Calculations on TaNbCo [P4/nbm] with optPBE-vdW (remark: doubtful: it includes the strain energy of another functional's geometry) yield a formation energy of -0.2 eV/atom.
Calculations on Ba$_2$SrCl$_6$ [#189] with AM05 (remark: doubtful: it includes the strain energy of another functional's geometry) yield a formation energy of -2.5 eV/atom.
With rMS-RPBEl, we obtain for EuNiSnGe$_2$ [#107] (remark: doubtful: it includes the strain energy of another functional's geometry) a formation energy of -0.5 eV/atom.
With vdW-DF-C09, we obtain for Pb$_2$HgTe$_3$ [#71] a formation energy of -0.3 eV/atom.